Calculated properties

At the HISS level, O on C's site with added H near the interface of nitrided SiO2 on the polar faces of 4H-SiC (6.8 Å into the 4H-SiC from interface 1, the Si face, (0001), of 4H-SiC against nitrided SiO2) (remark: one site in one model; a metastable level in HSE06; the passivant doesn't stay bonded at the defect; the same calculation in HSE06 missed its lab check) shows a (+3/+2) charge transition level above the VBM of 4H-SiC of 1.94 eV.